Simulation summary

| crystal | symmetry | case | method | result |
|---|---|---|---|---|
| Ba2PdCu | R3m | - | TPSS | near-Fermi-level density of states (DOS, window half-width ≈ 0.2 eV) 0.900 states/eV per atom |
| HfAg | P2₁/m | in the unit cell of HfPd | WC | near-Fermi-level density of states (DOS, window half-width ≈ 0.2 eV) 0.982 states/eV per atom; mean Fermi velocity ⟨vF⟩ 2.656 10⁵ m/s |